Simulation summary

Calculations on Tl2W3O12 in C2/c with r2SCAN+U yield an elastic shear modulus of 26 GPa and a tensile modulus of 68 GPa.